DFT results

crystal; space group; case; functional; remark; result; measured
K2Cu2SeS; P-6m2; -; r2SCAN+rVV10; -; "elastic shear modulus 29 GPa; Young's modulus of elasticity 71 GPa"; -
orthorhombic GaMgSbSe; Pmm2, no. 25; -; r2SCAN+rVV10; -; net magnetization 0.00 Bohr magnetons per atom; -
tetragonal ZrHfO4; P-4m2, no. 115; -; harmonic phonons in HSE06 (as a correction to r2SCAN's); -; "mean phonon wavenumber at the HSE06 level 366 cm⁻¹; vibrational zero-point energy (ZPE) with the HSE06 hybrid functional 68.0 meV atom⁻¹; HSE06 frequency of the lowest cell-doubling zone-boundary mode (imaginary modes shown as negative) 33 cm⁻¹; maximum phonon frequency (HSE06) 735 cm⁻¹"; -
MnCoNiSi; F-43m; double counting: fixed, bands: r2scan, kelvin: 600; r2SCAN+DMFT at 600 K with a fixed double counting, paramagnetic, with an assumed rate for phonons; -; "ρ(T = 600 K) calculated within DMFT 137 μΩ cm; DMFT Seebeck coefficient at 600 K -10 uV/K"; -
CaC6; R-3m; -; isotropic Eliashberg theory in r2SCAN; -; isotropic Eliashberg Tc 13.0 K; superconducting temperature 11.5 K
rhombohedral In2Se3; R3m, no. 160; temperature: 600, bands: hse06, carriers: holes, doping: 19; r2SCAN's bands fitted to HSE06's (with spin-orbit coupling); -; HSE06+SOC band gap of the bands used 1.29 eV; -
MgAs2; I4122; (211) surface; r2SCAN; may be polar; surface energy σ 0.66 J/m²; -
rhombohedral PdBr2; R-3, no. 148; -; AMSET without the carriers' screening of phonons (r2SCAN's bands fitted to HSE06's, with spin-orbit coupling); -; "electron mobility at 600 K (AMSET) 4 cm²/(V s); AMSET-calculated power factor (PF) at 600 K, maximised over electron concentration 5.5 μW/(cm K²); Seebeck coefficient calculated with AMSET at 600 K and an electron concentration of 10¹⁹ cm⁻³ -549 uV/K; ZT at optimal n-type doping (T = 600 K, assumed κL) 0.29; electron mobility μe at 600 K along the second-highest-mobility axis (AMSET) 3 cm²/(V s); polar optical phonon scattering rate of electrons in the pure crystal at 600 K 101.8 per ps"; -
Ca3Ta2Nb4O12; Pmm2; -; r2SCAN; -; "ρ 6.59 g/cc; energy relative to the most stable decomposition products 12 meV atom⁻¹; E_coh per atom 6.83 eV/atom"; -
rhombohedral SnTi2PbO6; R3m, no. 160; (11-23) surface plane; r2SCAN; -; surface energy σ 0.83 J/m²; -
orthorhombic FeCaB4; Pbam, no. 55; -; r2SCAN; -; bulk modulus K 182 GPa; -
tetragonal Tc2MoSi; P4_2/mmc, no. 131; (201) surface plane; r2SCAN; -; surface energy σ 2.34 J/m²; -